| Formula | Symmetry | Case | Functional | Result |
|---|---|---|---|---|
| CaCuF4 | I4/mcm | at 300 K | r2SCAN meta-GGA | median mean free path of heat-carrying phonons 29 nm; median group velocity of heat-carrying phonons 2.9 km s⁻¹; median phonon scattering time for heat-carrying modes 9.1 ps |
| colquiriite-type LiSAF | - | - | r2SCAN meta-GGA | one-dimensional r.m.s. amplitude of vibration of lithium atoms at 298 K 0.124 Å; one-dimensional r.m.s. amplitude of vibration of strontium atoms at 298 K 0.099 Å; one-dimensional r.m.s. amplitude of vibration of aluminum atoms at 298 K 0.091 Å; one-dimensional r.m.s. amplitude of vibration of fluorine atoms at 298 K 0.128 Å |
| dilithium naphthalenedicarboxylate (C₁₂H₆Li₂O₄) | No. 14 | conduction-band electrons | HSE06 with spin–orbit coupling | Seebeck coefficient α for a doping density of 1e+18/cm³ at 900 K -767 μV K⁻¹; Seebeck coefficient α for a doping density of 1e+19/cm³ at 900 K -569 μV K⁻¹; Seebeck coefficient α for a doping density of 1e+20/cm³ at 900 K -370 μV K⁻¹; Seebeck coefficient α for a doping density of 1e+21/cm³ at 900 K -168 μV K⁻¹ |
| Ba₅Ru₂O₁₀ | No. 20 | - | r2SCAN meta-GGA | maximum phonon frequency 735 1/cm; average phonon frequency 272 1/cm; Debye temp. (from avg. phonon frequency) 522 K; max. phononic bandgap width 24 1/cm; energy of zero-point lattice vibrations 50.6 meV/atom; heat capacity per unit mass at constant volume and 298 K 0.338 J/g·K |
| thulium oxyiodide (TmOI) | No. 129 | - | r2SCAN and r2SCAN+rVV10 | highest LO frequency of the IR-active modes 575 1/cm |
| CaCu2Sn2 | C2/m | - | r2SCAN meta-GGA | one-dimensional r.m.s. amplitude of vibration of calcium atoms at 298 K 0.117 Å; one-dimensional r.m.s. amplitude of vibration of copper atoms at 298 K 0.102 Å; one-dimensional r.m.s. amplitude of vibration of tin atoms at 298 K 0.096 Å |
| Be2GeSiAs4 | I-4 | - | HSE06 with spin–orbit coupling | S_undoped(600 K) with DOS scattering -467 μV K⁻¹; S_undoped(900 K) with DOS scattering -310 μV K⁻¹ |
| Ca₃AlN₃ | No. 14 | - | r2SCAN meta-GGA | first moment of the normalized calcium partial phonon density of states 216 1/cm; first moment of the normalized aluminum partial phonon density of states 426 1/cm; first moment of the normalized nitrogen partial phonon density of states 434 1/cm |